First-principles data

| Crystal | Space group | Method | Remark | Result |
|---|---|---|---|---|
| Cu2PdNi | Pmmn, no. 59 | r2SCAN | - | mean Bader basin volume (Ni) 11.2 Å³; mean Bader basin volume (Pd) 15.4 Å³; mean Bader basin volume (Cu) 11.1 Å³ |
| AmAl2Se4 | Cccm, no. 66 | r2SCAN+rVV10 | One compound that might be among its lowest competing phases, Al5Am9Se21 (structure by analogy, space group R3, with 70 atoms in its primitive cell), went uncalculated, so the energy above the hull may be too low | energy above hull 0.0 meV/atom |
| MgMn2O9P2 | Pnma, no. 62 | HSE06 | - | calculated least direct gap 2.83 eV |
| KAgInBr6 | P312 | r2SCAN+rVV10 | - | volume 33 Å³/atom |
| ZrRuRhSn | F-43m | r2SCAN | - | states at Fermi level with spin-orbit coupling 0.39 per eV per atom |
| GaKRb2Br4 | P2/m, no. 10 | r2SCAN+rVV10 | - | quadrupole coupling size (Ga) 1.43 MHz; highest NQR line (Ga) 0.730 MHz |
| Sn2AgKBr6 | P1, no. 1 | r2SCAN+rVV10 | - | nearest neighbours (Sn–Br) 2.70 Å; nearest neighbours (Ag–Br) 2.80 Å; nearest neighbours (K–Br) 3.32 Å |
| WEr2O6 | P2/c, no. 13 | HSE06 | 4f levels left out | calculated band gap 4.8 eV |